Computed values

[HLE17] AuBr3 (P21/c): hole eff. mass (directional harmonic avg.) = 2.971 m_e
[DFT-PBEsol] Hf2SnSiO8 (Cmm2, no. 35): hole eff. mass (directional harmonic avg.) = 1.927 m_e
[DFT-PBEsol] hexagonal ZnTe (P6_3mc, no. 186), -3% biaxial strain parallel to (11-20): hole eff. mass (directional harmonic avg.) = 0.259 m_e, strain energy per atom = 15.61 meV atom⁻¹, avg. in-plane stress (+ = tension) = -2.805 GPa; vs measured: unstrained ZnTe (zincblende, F-43m): hole mass = 0.65 m_e
[LAK] In2AlN3 (P3m1, no. 156): hole eff. mass (directional harmonic avg.) = 0.430 m_e
[mBJ] ZrSn2O6 (P-31m, no. 162) (remark: doubtful): hole eff. mass (directional harmonic avg.) = 1.944 m_e
[r²SCAN+rVV10] PbBi2S4 (R-3m, no. 166): hole eff. mass (directional harmonic avg.) = 0.658 m_e
[DFT (LDA)] GaAlN2 (Cm), -2.4% biaxial strain in the (001) plane, other dimensions held: hole eff. mass (directional harmonic avg.) = 0.626 m_e
[DFT-PBEsol] baddeleyite-type HfO2, -2.25% biaxial strain parallel to (001) (remark: doubtful): hole eff. mass (directional harmonic avg.) = 3.461 m_e, strain energy per atom = 16.51 meV atom⁻¹